Simulation summary

According to r2SCAN shifted to the HSE06 gap, CaSnO3 in R-3c, no. 167 has a refractive index at long wavelengths of 1.91, an electronic permittivity of 3.64, a refractive index at 589 nm of 1.94, a birefringence at long wavelengths of 0.040, a birefringence at 589 nm of 0.039 and a Abbe number of 36.
According to r2SCAN+U+rVV10 shifted to the HSE06 gap, Rb3Mn2Cl7 in I4/mmm, no. 139 has a refractive index at long wavelengths of 1.70, an electronic permittivity of 2.89, a refractive index at 589 nm of 1.73, a birefringence at long wavelengths of 0.004, a birefringence at 589 nm of 0.004 and a Abbe number of 41.
According to r2SCAN shifted to the HSE06 gap, K3SrF7 in Cm, no. 8 has a refractive index at long wavelengths of 1.42, an electronic permittivity of 2.03, a refractive index at 589 nm of 1.45, a birefringence at long wavelengths of 0.211, a birefringence at 589 nm of 0.251 and an onset of direct absorption at 1 per μm of 2.86 eV.
According to r2SCAN shifted to the HSE06 gap, IrIn2Ga in I41/amd, no. 141 has a refractive index at long wavelengths of 3.49, an electronic permittivity of 12.2, a refractive index at 589 nm of 3.45, a birefringence at long wavelengths of 0.369, a birefringence at 589 nm of 0.315 and an onset of direct absorption at 1 per μm of 1.37 eV.